Simulation summary

Formula	Case	Functional	Remark	Segregation energy relative to the film centre, negative if favourable [eV per Sc]
free-standing wz-GaN(101̄0) (bulk space group P6_3mc, thickness of 6 cation layers)	2×1 cell, bare, doped with 1 Sc for Ga per 33 Å² cell, dopants in the second cation layer	PBEsol on r²SCAN+rVV10 geometries	the same calculation in r2SCAN+rVV10 missed its lab check	-0.031
free-standing (101) slab of tetragonal (P42/nmc) ZrO₂ with 6 cation layers	indexed on a 3.6 × 3.6 × 5.2 Å cell, bare, doped with 2 Sc for Zr and 1 O vacancy per 45 Å² cell, dopants in the second cation layer	one-shot HSE06 on r²SCAN+rVV10 orbitals and geometries	the same calculation in r2SCAN+rVV10 missed its lab check; the doped film is only metastable; the doped film is only metastable with the dopants in the middle; includes a rearrangement of a face with the dopants in the middle	-0.471